Calculated properties

GGA-PBEsol gives AuNi3 (Pm-3m) (on the lattice of AuCu3) a lowest q = 0 optical phonon frequency ν_opt (minus sign if imaginary) of 121.3 cm⁻¹.
HSE gives BaCdCl6Sr (Imm2) a lowest q = 0 optical phonon frequency ν_opt (minus sign if imaginary) of -64.90 cm⁻¹.
PET-OMat-S (machine-learned potential) predicts that GeMn5 (Cmmm) has a lowest q = 0 optical phonon frequency ν_opt (minus sign if imaginary) of 164.8 cm⁻¹.
r²SCAN gives AlLa3Li3Mg2Y3 (Imm2) a lowest q = 0 optical phonon frequency ν_opt (minus sign if imaginary) of 46.73 cm⁻¹.
r²SCAN gives ordered Hf0.75Ti0.25O2 (Immm) (on the lattice of Hf3SiO8) a lowest q = 0 optical phonon frequency ν_opt (minus sign if imaginary) of 23.15 cm⁻¹, a one-third of the trace of the high-frequency dielectric tensor of 4.948 and a mean long-wavelength refractive index of 2.224.
r²SCAN gives BaBi (P-62m) a lowest q = 0 optical phonon frequency ν_opt (minus sign if imaginary) of 45.09 cm⁻¹.
r²SCAN gives Cu3SbSe4 (P-43m) a lowest q = 0 optical phonon frequency ν_opt (minus sign if imaginary) of 58.73 cm⁻¹.
PET-OMAD-S+D3(BJ) (machine-learned potential) gives HfPt3S3Se5 (Pm) (remark: doubtful: it relaxed to a cell whose proportions differ from the given one's by over 8%) a lowest q = 0 optical phonon frequency ν_opt (minus sign if imaginary) of 33.84 cm⁻¹.
r2SCAN+D3(BJ) gives SSeSi (Ima2) (at 8 GPa) a lowest q = 0 optical phonon frequency ν_opt (minus sign if imaginary) of 124.1 cm⁻¹.
rVV10 gives SSeZr (Pmn21) a lowest q = 0 optical phonon frequency ν_opt (minus sign if imaginary) of 17.98 cm⁻¹.
GGA-PBEsol predicts that Pb4SnTe5 (Immm) has a lowest q = 0 optical phonon frequency ν_opt (minus sign if imaginary) of 27.81 cm⁻¹.
DFT-LDA predicts that AsBa3Na3Sb2 (P-62m) has a lowest q = 0 optical phonon frequency ν_opt (minus sign if imaginary) of 73.02 cm⁻¹.
GGA-PBEsol gives Bi2Ga5PSb2 (R3m) a lowest q = 0 optical phonon frequency ν_opt (minus sign if imaginary) of 25.28 cm⁻¹.
GGA-PBEsol gives Ag2MgSiTe4 (I-42m) (-1% biaxial strain in the (100) plane) a lowest q = 0 optical phonon frequency ν_opt (minus sign if imaginary) of 26.55 cm⁻¹.
MACE-MPA-0 (machine-learned potential) gives Hg5S3SeTe (R3m) a lowest q = 0 optical phonon frequency ν_opt (minus sign if imaginary) of 18.25 cm⁻¹.
PET-OMAD-S (machine-learned potential) gives Ag2GeMgS4 (I-42m) a lowest q = 0 optical phonon frequency ν_opt (minus sign if imaginary) of 53.79 cm⁻¹.
MACE-MPA-0 (machine-learned potential) gives FeHfIrTl (F-43m) a lowest q = 0 optical phonon frequency ν_opt (minus sign if imaginary) of 120.1 cm⁻¹.
GGA-PBEsol gives Tl2HgSiSe4 (I-42m) a lowest q = 0 optical phonon frequency ν_opt (minus sign if imaginary) of 23.70 cm⁻¹.
r²SCAN predicts that Cd3STe2 (Imm2) (-2% biaxial strain in the (001) plane) has a lowest q = 0 optical phonon frequency ν_opt (minus sign if imaginary) of 33.59 cm⁻¹.
EAM (force field) gives AgAuPt2Zr8 (I4/mmm) (-2.4% biaxial strain in the (100) plane, other dimensions held) a lowest q = 0 optical phonon frequency ν_opt (minus sign if imaginary) of 54.29 cm⁻¹.
r²SCAN gives stannite Cu2CdGeSe4 (I-42m) (-1.2% biaxial strain in the (001) plane) a lowest q = 0 optical phonon frequency ν_opt (minus sign if imaginary) of 46.59 cm⁻¹.
GFN1-xTB (tight binding) predicts that NTi6 (P-31m) has a lowest q = 0 optical phonon frequency ν_opt (minus sign if imaginary) of 162.7 cm⁻¹.
HSE gives BiCa2Sb2 (Immm) a lowest q = 0 optical phonon frequency ν_opt (minus sign if imaginary) of 54.62 cm⁻¹.
r2SCAN+D3(BJ) gives beryllium sulfide (BeS) (P-3m1) (on the lattice of BeSe) a lowest q = 0 optical phonon frequency ν_opt (minus sign if imaginary) of 169.6 cm⁻¹.